DFT results

Cl₆CsGaSn (P312) by MACE-MPA-0+D3(BJ) (machine-learned potential) => elastic stiffness constant C44 6.19 GPa, Hill-averaged Poisson ratio 0.430, polycrystalline longitudinal sound velocity 2.631 km s⁻¹, transverse wave speed cT in a polycrystalline solid 0.921 km s⁻¹, Debye temperature (elastic) 95.51 K
Al₄Au₄Ti₃Zr (C2/m) by DFT-PBEsol => V/N 16.4 A^3/atom